Calculated properties

[r2SCAN+U+rVV10] FeCl4 in Cmmm: density of electronic states at εF = 0.42 per eV per atom